Computed values

## (001) facet of monoclinic HfO2 hydroxylated to 7.6 bridging OH sites per nm², band of the antisymmetric Hf-O stretch of OH bonded to two Hf (mixed with the symmetric Hf-O stretch of OH bonded to two Hf; 2 modes per cell) at the reacting site before the step O-H* + HfCl4 → O-HfCl3* + HCl, 1.1 nm² surface cell
DFT (PBEsol) results
remark: such values missed their lab check in r2SCAN+rVV10; less sure, as it couples to atoms that were held
harmonic wavenumber (intensity-weighted mean): 507 cm-1

## fcc Rh Σ11 (113)[1-10] symmetric tilt grain boundary containing Nb solute, one segregated atom for every 0.84 nm² of boundary
DFT (PBEsol) results
remark: only its sign in r2SCAN was checked against measurements
Rice-Wang change in the work of separation per solute atom (negative if embrittling) (solute left where the cleavage finds it): -0.04 eV

## transition state of the gas-phase oxidative addition Rh(C2H4)Cp + HF → RhH(C2H4)CpF, along the singlet reaction coordinate
ωB97X-D3(BJ) results
F-H distance (breaking bond): 1.35 Å
F-H Mayer bond order (breaking bond): 0.32
Rh-F distance (forming bond): 2.10 Å
Rh-F Mayer bond order (forming bond): 0.36
Rh-H distance (forming bond): 1.58 Å
Rh-H Mayer bond order (forming bond): 0.58

## cubic diamond (C), Zn_C defect, total magnetic moment 2 μB for q = 0 and 1 μB for q = -1
DD-r²SCAN results
remark: the spin is unsure; such values missed their lab check
emission width at 0 K (electron capture at charge 0): 0.24 eV
emission width at 0 K (hole capture at charge -1): 0.25 eV

## bare rutile GeO2(110), ordered monolayer of the amine C4H11N (R-NH2 → RNH2*, R = butyl), 3.74 molecules per nm², 2 per cell
r²SCAN+rVV10 on rev-vdW-DF2 geometries results
remark: not checked against measurements; sensitive to the slab's thickness
reaction energy per molecule (from the uncoated surface and the gas, negative if favourable): -2.01 eV

## 4H-SiC (space group P63mc), Mg on Si's site next to Sc on Si's site, 4H polytype, charge -1, spin 1, on the hexagonal site of Si and the quasi-cubic site of Si, about C1 symmetry, nucleus: Si with 4 C at 1.85 to 1.89 Å, 3.44 Å from the atom with the most spin
hybrid DFT (HSE06) results
remark: the ground state is unsure
net spin on the atom (in its Voronoi cell): 0.003 electrons
net s spin on the atom (in its PAW sphere): -0.003 electrons
net p spin on the atom (in its PAW sphere): -0.005 electrons
net d spin on the atom (in its PAW sphere): 0.010 electrons

## rhombohedral perovskite AlLaO3, Sr_La-N_O associate, charge +2, atom: Sr with 11 O at 2.54 to 3.04 Å, 1 N at 2.64 Å and 2 Al at 3.16 to 3.21 Å, part of the defect
PBEsol ΔSCF on r²SCAN geometries results
remark: such values missed their lab check, which had only other elements
core-level Sr 3d binding-energy shift (relative to Sr on La's site at charge -1): 0.51 eV

## Pca2₁ HfO2 with 6.25% Ti on the cation sites, (111) film, -2% biaxial strain, Hf30Ti2O64 SQS cell, homogeneous polarization switching with polar and spacer layers interchanged
HSE06 on r²SCAN+rVV10 geometries results
calculated band gap (at the transition state): 4.98 eV

## fluorinated (111) facet of bixbyite Y2O3 carrying 3.1 F per square nanometre, reaction YI2* + F* + SiI4(g) → YI3* + SiFI3(g) at a top Y atom (originally bonded to 3 O and 3 F), 1.94 nm² supercell
r²SCAN+rVV10 results
remark: not checked against measurements; a state may be metastable
reaction energy of the ligand's uptake: -0.20 eV

## amorphous 3:1:1 indium-gallium-zinc oxide, O atom (bonded to 1 In and 2 Ga; 3.81 Å from the defect) at interstitial H (charge -1; as a hydroxyl; nearest metals Ga at 2.4 Å, In at 2.5 Å, In at 2.6 Å, Ga at 2.9 Å and In at 3.1 Å)
DFT (r2SCAN) results
remark: such values missed their lab check; a learned potential made the glass; it may ionize in a larger cell; metals trap two of the electrons, and in HSE06 such forms are almost never as stable as charge +1; includes a lasting rearrangement of the glass
quadrupole coupling C_Q of ¹⁷O: 5.65 MHz
field-gradient asymmetry η: 0.42

## single-layer MoS2 with 1 of every 16 top-layer S atoms removed, etch step SF4(g) → F (on 3 Mo) + SF3 (near the surface, with no covalent bond to it) (SF4 breaking its S-F bond), cell area 1.40 nm²
r²SCAN+rVV10 results
remark: not checked against measurements
adsorption energy before reaction (negative if bound): -0.32 eV

## bare Ir(111) surface, Si atom (in a molecule with no bond to the surface; bonded to 3 H and N) of intact adsorbed SiH3(NiPr2), coverage 0.98 × 10¹⁴ cm⁻²
r²SCAN ΔSCF on r²SCAN+rVV10 geometries results
remark: its lab check passed, but had no case like this; at best metastable, as a reacted form is lower; the hole is probably overscreened in this small cell
core-level Si 2p3/2 binding energy (from the Fermi level, calibrated to one measured line): 100.54 eV